According to r²SCAN, W2Ga2Al7 (C2/m) has a ⟨V_Bader⟩(W) of 31.4 Å3, a ⟨V_Bader⟩(Ga) of 21.3 Å3 and a ⟨V_Bader⟩(Al) of 10.1 Å3.
At the r²SCAN level, tetragonal VNiRhZn (No. 99) shows a ⟨V_Bader⟩(V) of 9.6 Å3, a ⟨V_Bader⟩(Ni) of 13.2 Å3, a ⟨V_Bader⟩(Rh) of 16.8 Å3 and a ⟨V_Bader⟩(Zn) of 11.4 Å3.
According to r²SCAN, tetragonal PuCoBC (No. 129) has a ⟨V_Bader⟩(Pu) of 16.9 Å3, a ⟨V_Bader⟩(Co) of 11.1 Å3, a ⟨V_Bader⟩(B) of 6.5 Å3 and a ⟨V_Bader⟩(C) of 13.0 Å3.
At the r²SCAN level, orthorhombic Cs3ZnSn4 (No. 59) shows a ⟨V_Bader⟩(Cs) of 44.3 Å3, a ⟨V_Bader⟩(Zn) of 24.5 Å3 and a ⟨V_Bader⟩(Sn) of 46.4 Å3.
According to r²SCAN, orthorhombic Ti6CuGa5 (No. 65) has a ⟨V_Bader⟩(Ti) of 11.8 Å3, a ⟨V_Bader⟩(Cu) of 16.8 Å3 and a ⟨V_Bader⟩(Ga) of 19.1 Å3.
At the r²SCAN level, orthorhombic ScPd3Au4 (No. 71) shows a ⟨V_Bader⟩(Sc) of 9.8 Å3, a ⟨V_Bader⟩(Pd) of 16.7 Å3 and a ⟨V_Bader⟩(Au) of 18.2 Å3.
According to r²SCAN, SrCa2Mg2Ga2 (R-3m) has a ⟨V_Bader⟩(Sr) of 23.6 Å3, a ⟨V_Bader⟩(Ca) of 17.3 Å3, a ⟨V_Bader⟩(Mg) of 13.7 Å3 and a ⟨V_Bader⟩(Ga) of 56.6 Å3.
At the r²SCAN level, orthorhombic Ca3Cu9Ga2 (No. 71) shows a ⟨V_Bader⟩(Ca) of 14.5 Å3, a ⟨V_Bader⟩(Cu) of 17.7 Å3 and a ⟨V_Bader⟩(Ga) of 18.5 Å3.